Simulation summary

monoclinic K₄ThSe₄ (potassium thorium selenide) (C2/m); r²SCAN+rVV10; calculated smallest valence-to-conduction band separation at the same k-point 2.01 eV; calculated band-gap energy (incl. SOC) 1.98 eV
triclinic C₁₂H₂₁CuN₂Si (P1̄); r²SCAN+rVV10; 3p-projected electron count per Si site in the occupied bands 1.3; band center ε_3p − E_VBM of occupied Si states -4.68 eV; 2p-projected electron count per C site in the occupied bands 3.0; band center ε_2p − E_VBM of occupied C states -5.42 eV
Sr2Mn(OH)6 (P21/c); r²SCAN+U; modulus of rigidity 28.5 GPa; modulus of elasticity 72.8 GPa; Poisson coefficient 0.28; D_calc 3.72 g/cc; bulk modulus under hydrostatic loading 53.9 GPa; universal anisotropy factor AU 0.27
rhombohedral intermetallic Sc₄Rh₂PdAg (R3̄m); DFT (r2SCAN); Sc-3d N(EF) per eV per Sc atom 0.52; Rh-4d N(EF) per eV per Rh atom 0.40; Pd-4d N(EF) per eV per Pd atom 0.17; Ag-4d N(EF) per eV per Ag atom 0.078
K2LiUSe4 (P2/m); r²SCAN+rVV10 shifted to the HSE06 gap; n(0) 2.37; electronic contribution to the dielectric constant 5.60; refractive index at 589 nm 2.62; static electronic birefringence 0.323; birefringence at 589 nm 0.437; direct absorption edge (α = 1 μm⁻¹) 1.90 eV
L12-ordered CoPt₃; DFT (r2SCAN); R at λ = 450 nm 68 %; R at λ = 550 nm 68 %; R at λ = 633 nm 67 %; R at λ = 650 nm 67 %
rhombohedral Y₈GaP₃Se₄ (R3̄m); DFT (r2SCAN); volume 23.9 Å³ per atom
monoclinic SrYAlSe₄ (strontium yttrium aluminum selenide) (P2₁/m); r²SCAN+rVV10; hydrostatic pressure coefficient of the energy gap -75.4 meV/GPa; calculated hydrostatic deformation potential of the gap (dE_g/dlnV) 3.06 eV; calculated derivative of the smallest direct gap with respect to ln V 1.35 eV; bulk modulus under hydrostatic loading 40.6 GPa
monoclinic C₁₃H₁₄ClNO₂S₂ (P2₁); r²SCAN+rVV10; electron effective mass me* along the b direction 6.0 m₀; electron effective mass at 5° from the c axis 14 m₀; electron eff. mass (5° off the (100) normal) 39 m₀
monoclinic SrPt₃Sb₂ (strontium platinum antimonide) (C2/m); DFT (r2SCAN); (ρλ)_max (worst transport axis) 37.2 ×10⁻¹⁶ Ω m²
Cu6GaAl3 (P21/m); DFT (r2SCAN); volume 12.6 Å³ per atom
hexagonal Ti₃Si (titanium silicide) (P6₃/mmc); DFT (r2SCAN); volume-normalized absorption cross section of a small nanosphere in water (400–700 nm) 15 μm²/μm³; volume-normalized absorption cross section of a small nanosphere in water (700–1350 nm) 4.9 μm²/μm³
monoclinic Sr₂AgPtO₆ (strontium silver platinum oxide) (P2₁/c); DFT (r2SCAN); total magnetic moment per atom 0.30 μB/atom
BaAgSn2S4 (Cmcm); r²SCAN+rVV10; mean Ag Bader volume 18.8 Å3; mean Ba Bader volume 26.4 Å3; mean Sn Bader volume 20.3 Å3; mean S Bader volume 27.3 Å3
orthorhombic Cu₄O(AsO₄)₂; r²SCAN+U; E_f -1.12 eV/atom
tetragonal Y₂Sc₂CBi₂ (I4/mmm); DFT (r2SCAN); Im ε_inter at ħω = 3 eV 13; Im ε_inter at ħω = 5 eV 11